First-principles data

| crystal | space group | case | theory | volume [Å³/atom] |
|---|---|---|---|---|
| V2MnCoAs2 | R3m | -3% biaxial strain in the (11-20) plane | PBE+U | 13.7 |
| TaVMoO8 | Cm | - | r2SCAN meta-GGA | 13.4 |
| Ga3AlO6 | R3, #146 | - | GFN1-xTB (tight binding) | 10.3 |
| InGaAl2P4 | R3m | - | GFN1-xTB (tight binding) | 22.7 |